DFT results

Crystal	Symmetry	Case	Functional	Remark	²⁹Si isotropic hyperfine coupling constant [MHz]	Anisotropic ²⁹Si hyperfine constant b (A∥ = a + 2b) [MHz]
Si-I	-	substitutional selenium (SeSi), charge +1, spin 1/2, about Td symmetry, nucleus: Si with 4 Si at 2.35 to 2.36 Å, 3.71 Å from the atom with the most spin, mean of 12 alike	PBEsol on HSE06 geometries	the isotropic part lacks core polarization	-8.11	-0.46
4H-SiC	-	vacancy–phosphorus complex (VSi–PSi), 4H polytype, charge -2, spin 1/2, on the hexagonal site of Si and the quasi-cubic site of Si, about C1 symmetry, nucleus: Si with 4 C at 1.83 to 1.91 Å, 1.83 Å from the atom with the most spin, the higher in isotropic coupling's size of 2 such	PBEsol on HSE06 geometries	the isotropic part lacks core polarization	19.4	0.70
β-Si<sub>3</sub>N<sub>4</sub>	-	interstitial iron atom (Fe<sub>i</sub>), charge +2, spin 2, about Ci symmetry, nucleus: Si with 4 N at 1.72 to 1.78 Å, 3.47 Å from the atom with the most spin, mean of 2 alike, the highest in isotropic coupling's size of 3 such	DD-PBE0 on HSE06 geometries	the isotropic part lacks core polarization	0.39	-0.33
α-quartz SiO<sub>2</sub>	-	oxygen–germanium complex (O<sub>i</sub>–Ge<sub>Si</sub>), charge +1, spin 1/2, about C1 symmetry, nucleus: Si with 4 O at 1.57 to 1.76 Å, 2.47 Å from the atom with the most spin	DD-PBE0 on HSE06 geometries	the isotropic part lacks core polarization	9.87	-1.07
HfSiO4	I41/amd	vacancy of Hf, charge -3, spin 1/2, about Cs symmetry, nucleus: Si with 4 O at 1.60 to 1.69 Å, 1.69 Å from the atom with the most spin	HSE06	this charge is never the stable one; the isotropic part lacks core polarization	33.0	-0.98
sinoite (Si<sub>2</sub>N<sub>2</sub>O)	-	copper-for-silicon substitution (CuSi), charge -1, spin 1, about C1 symmetry, nucleus: Si with 1 O at 1.59 Å and 3 N at 1.74 Å, 3.06 Å from the atom with the most spin	PBEsol on HSE06 geometries	the isotropic part lacks core polarization	-5.86	-1.21